Simulation summary

Formula, Case, Theory, Remark, Bader charge of Ru (ground state) [e], "Bader charge of Ru (with the core hole, counting its charge) [e]"
pristine Ru(0001), "surface Ru atom (bonded to 9 Ru, and to O and C of the adsorbate; level with the adsorbate-free surface's top heavy atom; one of 3 alike) beside intact adsorbed tricarbonyl(1,3-cyclohexadiene)ruthenium, adsorbed at an areal density of 0.99/nm²", r²SCAN on r²SCAN+rVV10 geometries, "at best metastable, as a reacted form is lower", 0.19, -0.12
bare (110) face of RuAl, "surface Ru atom (bonded to 6 Al and 4 Ru, and to F of the adsorbate; level with the adsorbate-free surface's top heavy atom) beside adsorbed atomic F, adsorbed at an areal density of 1.00/nm²", r²SCAN on r²SCAN+rVV10 geometries, -, -1.46, -1.34